Calculated properties

Within DFT (PBEsol), Sn₂NiCoIn₂ (R3m) (ε_biax = +1.6% in the (11-20) plane, all other strains zero) is found to have a theoretical VBM–CBM gap of 0.00 eV.
Within BEEF-vdW, PbNi₂V (P2₁/m) (remark: doubtful: it includes the strain energy of another functional's geometry) is found to have a formation energy per atom of 0.16 eV atom⁻¹.
YbFCl (P4/nmm) (under an applied pressure of 12 GPa) was studied in WC (remark: doubtful: the gap is so narrow that the bands may be inverted), where its electron band mass equals 1.11 m₀.
V5Rh6Ni (Immm) (-3% uniaxial strain along [100]) was studied in DFT (r2SCAN), where its unit cell dimension a equals 3.740 Å, its lattice constant b equals 7.234 Å, its length of lattice vector c equals 11.60 Å, its theoretical density equals 9.848 g/cm^3, its average nearest-neighbor distance ⟨dNN⟩ equals 2.575 Å and its shortest center-to-vertex distance in the Ni coordination polyhedron equals 2.568 Å.
InHg₂LiSe₂S₂ (P-4) (ε_biax = +2% in the (001) plane, all other strains zero) was studied in DFT (r2SCAN), where its electron band mass equals 0.13 m₀.
Within DFT (PBEsol), Al₄NiPtAgIr (Pmmm) is found to have a Debye temperature derived from elastic moduli of 350.6 K.
MoNiSb₂ (P6₃/mmc) was studied in optB86b-vdW, where its N(E) within ~0.2 eV of EF equals 0.482 states/eV per atom.
Within r²SCAN+rVV10, WRu3CoSi5 (P4mm) (-2.4% biaxial strain in the (001) plane) is found to have a N(E) within ~0.2 eV of EF of 0.434 states/eV per atom, an E(ε) − E(0) of 20.96 meV/atom and a direction-averaged in-plane stress σip (positive for tension) of -12.10 GPa.
InGaAs2 (P3m1) was studied in HSE12s, where its average volume per atom equals 25.5 Å^3/atom.
CSe₂ (Pna2₁) was studied in LAK (remark: doubtful: it includes the strain energy of another functional's geometry), where its relative energy E_rel (reference: Pnma structure) equals 3.97 meV/atom.
ZnNiAs (Pmn2₁) was studied in MS1, where its N(E) within ~0.4 eV of EF equals 0.401 states/eV per atom.
zincblende MgTe (under an applied pressure of 1.5 GPa) was studied in WC, where its harmonic average of the effective mass of holes over crystal directions equals 0.405 m₀.
Within DFT (PBEsol), AuAgPd₂W₂ (Imma) (under an applied pressure of 4 GPa) is found to have a N(E) within ~0.4 eV of EF of 0.443 states/eV per atom.
Within DFT (r2SCAN), Ag4HgGe2O7 (Cc) is found to have a formation energy per atom of -0.87 eV atom⁻¹.
Within hybrid DFT (HSE06), SnAlRu₃Y (P6₃/mmc) (biaxially strained by +3.6% in the (0001) plane) is found to have a theoretical VBM–CBM gap of 0.00 eV.
Within SG4, Zn₃SbI₃ (Pm) is found to have an average volume per atom of 33.4 Å^3/atom.
PdZr₃Si₃ (C2/m) (biaxially strained by +4.5% in the (001) plane) was studied in PET-OMAD-S (machine-learned potential), where its average volume per atom equals 17.9 Å^3/atom.
MnCaAsH (P4/nmm) was studied in DFT (PBEsol) (remark: without LO-TO splitting), where its highest-frequency Γ mode without LO–TO splitting equals 1026 cm-1.
Re₂Mo₂S₅TeSe₂ (Pm) (uniaxial [100] strain of +1.5%) was studied in r²SCAN+D3(BJ), where its N(E) within ~0.4 eV of EF equals 0.412 states/eV per atom, its E(ε) − E(0) equals 1.794 meV/atom and its uniaxial stress σ (positive in tension) equals 1.853 GPa.
CoAuMnGe (F-43m) was studied in r²SCAN+SOC, where its N(E) within ~0.2 eV of EF equals 0.376 states/eV per atom, its maximum site-projected spin moment equals 3.997 μB and its highest atom-resolved orbital moment mL in absolute value equals 0.052 μB.
Within DFT (r2SCAN), Mo₅NbTi (Fmm2) (uniaxial [010] strain of +1%) is found to have an average volume per atom of 16.1 Å^3/atom.
Measurements on unstrained ZnO (wurtzite, P63mc) find a band gap of 3.37 eV. Within M08-HX, ZnO (P3m1) (+1.2% biaxial strain in the (0001) plane) is found to have a theoretical minimum vertical band gap of 5.862 eV and a median photon energy hν for optical transitions of 14.61 eV.
Within vdW-DF2, Ag₂InYBa₂S₂Se₄ (C2/m) (uniaxial [100] strain of +1.5%) is found to have a theoretical VBM–CBM gap of 0.52 eV.
Within rev-vdW-DF2, B₅H₉ (I4mm) is found to have a formation energy per atom of -0.01 eV atom⁻¹.
Within MACE-MPA-0 (machine-learned potential), TaK₂Br₆ (Fm-3m) is found to have an average volume per atom of 34.3 Å^3/atom.
Within MACE-MPA-0 (machine-learned potential), PdPtFe₆ (Fm-3m) is found to have a formation energy per atom of -0.01 eV atom⁻¹.
RhRuTiB (F-43m) was studied in MS2, where its theoretical VBM–CBM gap equals 0.00 eV.
PtW₃ (Pm-3n) (biaxially strained by +2% in the (001) plane) was studied in DFT (PBEsol), where its N(E) within ~0.2 eV of EF equals 0.926 states/eV per atom, its E(ε) − E(0) equals 25.17 meV/atom and its direction-averaged in-plane stress σip (positive for tension) equals 12.57 GPa.
Within DFT (PBEsol), TlErS₂ (R-3m) is found to have a magnetic moment of 0.72 μ_B/atom.
Ni₅Co₂Fe₅ (C2/m) (+1.12% shear, axes [010] and [001]) was studied in DFT (PBEsol), where its N(E) within ~0.4 eV of EF equals 0.980 states/eV per atom, its spin polarization near the Fermi level equals -43.48 %, its maximum site-projected spin moment equals 2.664 μB, its E(ε) − E(0) equals 0.570 meV/atom and its shear component of the stress tensor equals 1.512 GPa.
TiCrNb2C4 (C2/m) was studied in PBEsol+DMFT, where its theoretical VBM–CBM gap equals 0.00 eV.
Within r²SCAN+D3(BJ), WCl₃Br (C2/m) (under an applied pressure of 1.5 GPa) is found to have a maximum distance from Br to its first-shell neighbors of 2.639 Å and a volume change of -6.077 %.